{"compound": "wurtzite AlN", "space_group": "P63mc", "system": "Ge on Al's site next to a vacancy of Al, charge -1, spin 1/2, about Cs symmetry, nucleus: N with 3 Al at 1.79 to 1.80 Å, 3.4 Å from the atom with the most spin, mean of 2 alike", "method": "PBEsol on HSE06 geometries", "remark": "the sign means little, as η is near 1", "quadrupole coupling eQVzz/h of ¹⁴N [MHz]": -0.19}